Calculated properties

Calculations on an In atom (bonded to 5 O at 2.08 to 2.27 Å) in amorphous 4:1:1 indium-gallium-zinc oxide (quenched, defect-free, sample ID 2) with HSE06 on r²SCAN geometries (remark: such values missed their lab check, which had only other elements; a learned potential made the glass) yield a ¹¹⁵In quadrupolar coupling constant C_Q of -99 MHz.
With r2SCAN, we obtain for an In atom (bonded to 5 O; 3.91 Å from the defect) at an O vacancy holding one H (charge -1; as H on metal; the missing O was bonded to 1 In, 1 Ga and 1 Zn; nearest metals Zn at 1.5 Å, Ga at 2.0 Å, In at 2.8 Å, In at 3.2 Å and Ga at 3.3 Å) in melt-quenched amorphous InGaZnO₄ (quench rate 270 K/ps) (remark: such values missed their lab check, which had only other elements; a learned potential made the glass; it may ionize in a larger cell; metals trap two of the electrons, and in HSE06 such forms are almost never as stable as charge +1) a ¹¹⁵In quadrupolar coupling constant C_Q of -250 MHz and a quadrupole asymmetry parameter η of 0.60.
With HSE06 on r²SCAN geometries, we obtain for an In atom (with a share of the trapped electrons; neighbours O at 2.22, 2.22, 2.35 and 2.43 Å; nearest metal Zn at 2.69 Å; 1.93 Å from the defect) at an O vacancy holding one H (charge -1; as H on metal; the missing O was bonded to 1 In and 3 Zn; nearest metals In at 1.9 Å, Zn at 1.9 Å, Zn at 2.3 Å, Zn at 2.4 Å and Zn at 3.6 Å) in non-crystalline In-Zn oxide of metal composition In:Zn = 1:2 (remark: such values missed their lab check, which had only other elements; a learned potential made the glass; it may ionize in a larger cell; metals trap two of the electrons, and in HSE06 such forms are almost never as stable as charge +1) a ¹¹⁵In quadrupolar coupling constant C_Q of -298 MHz and a quadrupole asymmetry parameter η of 0.76.
Calculations on an In atom (bonded to 5 O at 2.04 to 2.26 Å) in non-crystalline In-Zn oxide of metal composition In:Zn = 1:1 (quenched, defect-free, sample ID 4) with r2SCAN (remark: such values missed their lab check, which had only other elements; a learned potential made the glass) yield a ¹¹⁵In quadrupolar coupling constant C_Q of 115 MHz and a quadrupole asymmetry parameter η of 0.70.
With LAK on r²SCAN geometries, we obtain for an In atom (bonded to 6 O; 2.70 Å from the defect) at interstitial H (charge +1; as a hydroxyl; nearest metals Zn at 2.2 Å, Zn at 2.6 Å, In at 2.6 Å, In at 2.7 Å and In at 2.8 Å) in amorphous 4:2:3 indium-gallium-zinc oxide (remark: such values missed their lab check, which had only other elements; a learned potential made the glass) a ¹¹⁵In quadrupolar coupling constant C_Q of -136 MHz.
With HSE06 on r²SCAN geometries, we obtain for an In atom (bonded to 6 O; to 5 O without the defect; 2.89 Å from the defect) at interstitial H (charge -1; as a hydroxyl; nearest metals Ga at 2.5 Å, Ga at 2.6 Å, Ga at 2.6 Å, In at 2.9 Å and In at 2.9 Å) in amorphous 2:3:1 indium-gallium-zinc oxide (remark: such values missed their lab check, which had only other elements; a learned potential made the glass; it may ionize in a larger cell; metals trap two of the electrons, and in HSE06 such forms are almost never as stable as charge +1) a ¹¹⁵In quadrupolar coupling constant C_Q of 129 MHz.
Calculations on an In atom (bonded to 5 O at 2.10 to 2.29 Å) in amorphous 2:2:1 indium-gallium-zinc oxide (quenched, defect-free, sample ID 8) with r²SCAN with semicore states (remark: such values missed their lab check, which had only other elements; a learned potential made the glass) yield a ¹¹⁵In quadrupolar coupling constant C_Q of -218 MHz.
With HSE06 on r²SCAN geometries, we obtain for an In atom (bonded to 7 O; to 6 O without the defect; 3.81 Å from the defect) at an O vacancy holding one H (charge +1; as H on metal; the missing O was bonded to 3 In and 1 Zn; nearest metals Zn at 1.9 Å, In at 2.2 Å, In at 2.4 Å, In at 2.6 Å and In at 3.5 Å) in amorphous In-Ga-Zn oxide (In:Ga:Zn = 2:1:1) (remark: such values missed their lab check, which had only other elements; a learned potential made the glass) a ¹¹⁵In quadrupolar coupling constant C_Q of -85 MHz.